Y4PdPt5 (C2/m); r²SCAN; elastic tensor component C44: 62.1 GPa; elastic tensor component C55: 24.7 GPa; elastic tensor component C66: 47.0 GPa; elastic tensor component C15: 2.0 GPa; elastic tensor component C25: 0.1 GPa; elastic tensor component C35: -7.2 GPa
PtGeS₃ (C2/m); r2SCAN+rVV10; elastic tensor component C44: 17.0 GPa; elastic tensor component C55: 7.4 GPa; elastic tensor component C66: 5.3 GPa; elastic tensor component C15: -1.4 GPa; elastic tensor component C25: 0.9 GPa; elastic tensor component C35: 4.1 GPa
YSbO₄ (I4₁/a); r²SCAN; elastic tensor component C16: 44.7 GPa
Y4IrCu3 (Pmm2); r²SCAN; elastic tensor component C44: 34.7 GPa; elastic tensor component C55: 21.4 GPa; elastic tensor component C66: 33.1 GPa